DFT results

| Compound | Symmetry | System | Method | Remark | Intrinsic resistivity at 300 K [uOhm cm] |
|---|---|---|---|---|---|
| Ga1 In2 Se1 Te2 | P-3m1 | +1.5% biaxial strain in the (11-20) plane | PBEsol | - | 27 |
| Ir1 Sc2 Zn1 | Fm-3m | - | r²SCAN | - | 17 |
| Ca1 Pd1 Te1 | P-6m2 | on the lattice of SrPdTe | r²SCAN | doubtful | 196 |
| Ca1 Ge2 Mg1 Pt1 | I-4m2 | - | PBEsol | - | 14 |
| B4 Hf1 Ta1 | Immm | - | PBEsol | - | 6 |
| TaTiGe2Si2 | Amm2 | - | r²SCAN | - | 22 |
| In1 Li2 Pt1 | P4/mmm | - | r²SCAN | - | 14 |
| Cu1 In2 | Fm-3m | - | PBEsol | - | 5 |
| Hf2CuNi3Al2 | P-4m2 | - | r²SCAN | - | 39 |
| Ag1 Pd6 Pt1 | Fm-3m | on the lattice of PtPd6Cu | r²SCAN | - | 9 |
| Al4 Y1 Zn1 | Immm | - | PBEsol | - | 18 |
| Ge2 Nb1 Si2 Ta1 | Amm2 | - | PBEsol | - | 11 |
| C1 Mo1 N1 Ti1 | P-3m1 | - | PBEsol | - | 36 |
| Zr4In2BC | P-3m1 | - | PBEsol | - | 32 |
| Al3 Ru1 Sn2 Zr3 | P-62m | - | PBEsol | - | 85 |
| ScRhCuAu | Pmmm | on the lattice of ScRhPtAu | r²SCAN | - | 11 |